tetragonal Mg₃Pt₄Au₂Ga₂Bi [No. 139] by r2SCAN meta-GGA → ρ 12.85 g/cm^3, cohesive energy 4.14 eV atom⁻¹, DOS(E_F) 0.33 per eV per atom
monoclinic mercury titanate [No. 14] by r2SCAN meta-GGA → G 25 GPa, elastic modulus 63 GPa